Calculated properties

Task: estimate the r2SCAN meta-GGA result for KCa(NH2)3 (P21/c).
Answer: bulk over shear modulus 1.73, longitudinal sound speed 4.29 km/s, transverse sound speed 2.45 km/s, mean sound speed 2.72 km/s, Debye temperature 365 K and minimum lattice thermal conductivity 1.0 W/(m K)

Q: What does r2SCAN meta-GGA give for ScHf3Fe4 (#166) (remark: metallic, and in good metals electrons carry most of the heat)?
A: The bulk over shear modulus is 1.75, the longitudinal sound speed is 5.22 km/s, the transverse sound speed is 2.98 km/s, the mean sound speed is 3.31 km/s, the Debye temperature is 399 K and the minimum lattice thermal conductivity is 1.0 W/(m K).

Q: What does r2SCAN meta-GGA give for Ba3Ga2Si2 (Immm) (remark: metallic, and in good metals electrons carry most of the heat)?
A: The bulk over shear modulus is 1.54, the longitudinal sound speed is 3.88 km/s, the transverse sound speed is 2.29 km/s, the mean sound speed is 2.53 km/s, the Debye temperature is 241 K and the minimum lattice thermal conductivity is 0.48 W/(m K).

Task: estimate the r2SCAN+rVV10 result for Al2Sn2Se5 (C2/m).
Answer: bulk over shear modulus 2.80, longitudinal sound speed 3.15 km/s, transverse sound speed 1.55 km/s, mean sound speed 1.74 km/s, Debye temperature 168 K and minimum lattice thermal conductivity 0.37 W/(m K)

Q: What does r2SCAN meta-GGA give for Ca2MgZn4Ga3 (P-4m2) (remark: metallic, and in good metals electrons carry most of the heat)?
A: The bulk over shear modulus is 1.88, the longitudinal sound speed is 4.56 km/s, the transverse sound speed is 2.54 km/s, the mean sound speed is 2.83 km/s, the Debye temperature is 313 K and the minimum lattice thermal conductivity is 0.74 W/(m K).

Q: What does r2SCAN meta-GGA give for Ba4Rh2In3 (#12) (remark: metallic, and in good metals electrons carry most of the heat)?
A: The bulk over shear modulus is 2.31, the longitudinal sound speed is 2.75 km/s, the transverse sound speed is 1.44 km/s, the mean sound speed is 1.61 km/s, the Debye temperature is 149 K and the minimum lattice thermal conductivity is 0.30 W/(m K).

Q: What does r2SCAN meta-GGA give for CaSc5 (#8) (remark: metallic, and in good metals electrons carry most of the heat)?
A: The bulk over shear modulus is 1.58, the longitudinal sound speed is 5.60 km/s, the transverse sound speed is 3.28 km/s, the mean sound speed is 3.64 km/s, the Debye temperature is 361 K and the minimum lattice thermal conductivity is 0.75 W/(m K).

Task: estimate the r2SCAN meta-GGA result for SrSnF6 (#225).
Answer: bulk over shear modulus 2.70, longitudinal sound speed 4.95 km/s, transverse sound speed 2.46 km/s, mean sound speed 2.76 km/s, Debye temperature 298 K and minimum lattice thermal conductivity 0.72 W/(m K)